1. Th$_2$TiAl$_3$ in #166: revTPSS density ρ 7.67 g/cm3, N(E$_F$) 0.90 per eV per atom
2. SbTeSe$_3$ in #11: vdW-DF-cx ΔH$_f$ 0.0 eV atom⁻¹
3. CsAlS$_2$ in #15: DFT-r2SCAN ΔH$_f$ -1.6 eV atom⁻¹
4. LiNbO3-type LiTaO$_3$: DFT-HSE06 ΔH$_f$ -2.8 eV atom⁻¹ [observed: formation enthalpy -1419.2 kJ/mol (hexagonal, 298 K)]